Formula	Case	Functional	Remark	Result
SiO2 on strained Si0.75Ge0.25(001) lattice-matched in plane to Si	model's 18 Ge atoms bonded to three Si and one Ge in the Si0.75Ge0.25 in a stack	PBEsol on HSE06 geometries	atoms' shifts narrowly missed their lab check; one small model of the interface; the alloy is an ordered stand-in	mean initial-state Ge 2p binding energy shift relative to the average in the Si0.75Ge0.25 interior -0.01 eV; minimum initial-state ΔBE(Ge 2p) vs. mean line in the Si0.75Ge0.25 interior -0.13 eV; max ΔBE(Ge 2p), initial state only, vs. the mean line inside the Si0.75Ge0.25 0.04 eV
adlayer of CH3O on the Si-terminated (111) surface of NiSi2	slab cell with a surface area of 1.15 nm²	rev-vdW-DF2	the surface itself rearranges; at best metastable in rev-vdW-DF2; may be far too high, as forms that rebuild the surface were set aside	work function for an areal density of 12.2 adsorbates per nm² 2.71 eV; layer-averaged Bader charge of the adsorbates at a surface density of 12.2 nm⁻² -0.80 e
H3PO4 attack on a Si(OH)F2-OSiH3 cluster representing SiO2 with Si–O bond rupture in aqueous medium	3 additional explicit H₂O, etchant at 1 mol L⁻¹, associative reaction path	ωB97M-V/SMD//B3LYP-D4	this method missed its lab check; in ωB97M-V/SMD it lies below a neighboring minimum, so is no barrier from that side	free energy of the hydrogen-transfer transition state TS2 with respect to the isolated reactants at 25 °C 46.2 kJ mol⁻¹
amorphous oxide with a metal composition of In:Ga:Zn = 2:1:3	H atom (neighbours Zn at 1.70 Å (which has 3 O), In at 2.02 Å (4 O), In at 2.32 Å (5 O); nearest O at 2.72 and 2.92 Å) at an O vacancy holding one H (charge 0; as H on metal; the missing O was bonded to 2 In and 1 Zn; nearest metals Zn at 1.8 Å, In at 2.1 Å, In at 2.3 Å, In at 3.4 Å and Zn at 3.4 Å)	HSE06 on r2SCAN geometries	not checked against measurements; a learned potential made the glass; it may ionize in a larger cell; this form is never the stable one in HSE06	¹H isotropic hyperfine parameter a 91 MHz; principal ¹H hyperfine coupling constant of least magnitude 87.0 MHz; principal ¹H hyperfine coupling constant of intermediate magnitude 88.0 MHz; largest-magnitude principal value of the ¹H hyperfine tensor 98.0 MHz
amorphous In-Ga oxide (In:Ga = 3:1)	Ga atom (bonded to 4 O at 1.78 to 1.88 Å), defect-free, quenched sample 4	DFT (r2SCAN)	such values missed their lab check; a learned potential made the glass	gallium-71 quadrupolar coupling C_Q 27.9 MHz; asymmetry η_Q of the quadrupole coupling tensor 0.66
the reaction cyclo[CH(O)CH2CHCHCHCH]* → cyclo[CCH2CH(O)CHCHCH]* + H* on Mo(110)	-	harmonic transition-state theory on rev-vdW-DF2	this method missed its lab check on barriers	log10(k_f/s⁻¹) at 200 °C 8.1; log10(k_f/s⁻¹) at 300 °C 9.0; log10(k_f/s⁻¹) at 400 °C 9.6; log10 of the backward rate constant in site⁻¹ s⁻¹ at 300 °C and unit coverages 4.7
T-phase (P42/nmc) Hf0.5Zr0.5O2 (110) film with 6 layers of metal ions and vacuum on both sides	bare slab biaxially strained by -1.5%, Hf and Zr on alternating cation planes, indices based on a 3.6 × 3.6 × 5.2 Å unit cell	r2SCAN+rVV10	not checked against measurements; it may have no barrier to the lower form; only metastable	surface stress f along the 4.99 Å cell axis (f > 0 for tension) 4.72 N/m; surface stress σ_s perpendicular to the 4.99 Å cell vector (negative if compressive) 6.26 N/m; magnitude of the surface shear stress along the 4.99 Å cell edge 0.03 N/m
reaction P2* → 2 P* on Si-terminated TaSi2(10-12)	-	r2SCAN+rVV10//rev-vdW-DF2	the same calculation in rev-vdW-DF2 missed its lab check; the surface itself rearranges	activation energy (E_a) relative to the adsorbed reactant state 0.73 eV
otherwise H-passivated (110) surface of Si	band of the symmetric Si-H stretch of SiH3 bonded to Si (one mode per cell) at the reacting site after the step SiH3Cl(g) → SiH3* + Cl* (at two bonded surface atoms (bare Si and bare Si)), 1.3 nm² per periodic cell	rev-vdW-DF2	the product may have lower forms	ω_harm 2128 cm-1
OH⁻-induced B–F cleavage of the [B(OH)2F-F]⁻ anion in water	reactants plus 3 explicit H2O, etchant conc. 1 M, dissociative mechanism	r2SCAN-D4/SMD//B3LYP-D4	this method missed its lab check; continuum solvation is poor at so high a charge	Gibbs free energy of association of the separated reactants into the reactant complex at 25 °C 25.4 kJ mol⁻¹; Gibbs energy of the first transition state relative to the separated reactants (B-F breaks, 25 °C) 55.9 kJ/mol; G_rel of the intermediate (bond cleaved without replacement, T = 25 °C, isolated reactants as zero) 25.9 kJ mol⁻¹; ΔG‡ of TS2 (B–O bond making with H transfer, 25 °C) measured from the separated reactants 64.3 kJ mol⁻¹; Gibbs free energy of the product complex relative to the separated reactants at 25 °C -1.9 kJ mol⁻¹
a-SiO2 (4.1 OH/nm²)	MoCl5 adsorbed on a full inhibitor layer of butyltrihydroxysilane (bound by Si(nBu)(OH)3 + H* → SiC4H11O2* + H2O; 2.8 per nm²), in-plane cell area 1.45 nm²	rev-vdW-DF2//r2SCAN+rVV10	not checked against measurements; one patch of a glass that a learned potential made; the slab has a lower form	E_ads of the molecule (negative = bound) -0.92 eV
fluorinated (111)-oriented bixbyite In2O3 surface with 3.4 × 10¹⁴ bridging F atoms/cm²	etch step *InF2 + HF(g) → *InF2-F + H (on 1 O) (HF splitting its H-F bond), A_cell = 1.78 nm²	r2SCAN+rVV10	charges from the smooth valence density	summed Bader partial charge of the atoms supplied by the gas (after reaction, before product desorption) -0.04 e
wurtzite GaN containing 33.3 at.% yttrium relative to total cations	(0001) film, ε_xx = ε_yy = -3%, single SQS cell (Ga32Y16N48)	r2SCAN+rVV10	not checked against measurements	lattice parameter a 3.296 Å; c-axis lattice parameter 5.469 Å
reactant complex of the gas-phase ligand exchange Pt(CH3)3Cp + BH3 → PtH(CH3)2Cp + BH2CH3	spin singlet	PW6B95-D3(BJ)//ωB97X-D3(BJ)	not checked against measurements	ΔH_298 with respect to the isolated reactants -50.0 kJ mol⁻¹
Ce-doped t-HfO2 (P42/nmc, 6.25% Ce on cation sites)	polar-phase (001) in-plane lattice, ε_∥ = 0%, this phase in its lowest-energy epitaxial orientation, single quasirandom Hf30Ce2O64 supercell	DFT (r2SCAN)	not checked against measurements; the tetragonal cell has distorted in this method	smallest of the three pseudocubic lattice parameters 5.058 Å; length of the middle pseudocubic axis 5.114 Å; longest pseudocubic axis 5.268 Å
gas-phase reaction CH3CN → CH2CN + H	-	CCSD(T)//PBE0-D3(BJ)	-	molar enthalpy of reaction at 298 K 402.6 kJ mol⁻¹
reactant complex of the gas-phase oxidative addition Ru(tmm)(CO)2 + HI → RuH(tmm)I(CO)2	singlet; tmm: trimethylenemethane	PBE0-D3(BJ)//ωB97X-D3(BJ)	not checked against measurements	ΔH_298 with respect to the isolated reactants -81.4 kJ mol⁻¹
bare β-Si3N4(0001)	C atom (bonded to 3 H and N; one of 8 alike) of intact adsorbed Hf(NMe2)4, coverage 0.67 per nm²	PBEsol ΔSCF on r2SCAN+rVV10 geometries	not checked against measurements; the surface is metastable, as it has a lower form; partly dissociated, with a bond stretched by over 18%	C 1s BE shift from C attached to 3 H and one N in TDMAHf vapor 0.40 eV
surface reaction c-C6(ads) → chain-C6(ads) on Ir(111)	chain-C6: a chain of bare carbon atoms, ring-C6: a ring of bare carbon atoms	r2SCAN+rVV10//rev-vdW-DF2	not checked against measurements	ΔE_rxn (species adsorbed separately) 0.26 eV
substitutional H on the S site in freestanding 2H-MoS2 monolayer	-	r2SCAN+rVV10 with spin–orbit coupling	such values missed their lab check	E(+/0) - E_VBM 0.42 eV; E_CBM - E(+/0) 1.31 eV; (+1/0) charge transition level relative to the vacuum level -5.70 eV; E(0/-) - E_VBM 1.39 eV; E_CBM - E(0/-) 0.34 eV; (0/-1) charge transition level relative to the vacuum level -4.73 eV
second transition state in the aqueous cleavage of the Si-N bond of Si(OH)3-NHSi(CH3)3 (a cluster model of SiCN) by acid hydrolysis with H3O⁺	3 further explicit waters, etchant at 1 mol/L, associative path; at this point: Si-N breaks and 2 H transfers	ωB97M-V/SMD//B3LYP-D4	-	Si(central)–N(leaving) Wiberg index 0.25; IAO atomic charge at the Si centre 1.89 e; IAO charge q(N) of the leaving atom -0.96 e
SiCl2F/NbSi2(10-12) (Si-terminated)	-	RPBE//rev-vdW-DF2	the same calculation in rev-vdW-DF2 missed its lab check	reaction energy of formation from gaseous HF, SiH4, HCl and H2 -2.52 eV
InAs (F-43m) at a substitutional Te doping level of 2.8×10²⁰ cm⁻³ (As-site dopant fraction x = 1.56%)	ordered neutral dopants, r2SCAN+rVV10 lattice parameters of the pristine host, spin-orbit coupling neglected	DFT (r2SCAN)	not checked against measurements	free-electron-to-donor ratio n/N_D 1
InP(110) surface carrying 4.1 adsorbed hydrogen atoms per nm², with no adsorbates beforehand	reaction 1/2 H2(g) → H(surface), 1.47 nm² slab cell	RPBE//r2SCAN+rVV10	r2SCAN+rVV10 missed its lab check on metals	mean differential reaction energy over the range from zero to this coverage -0.06 eV; average reaction energy from 2.7 per nm² to this coverage -0.11 eV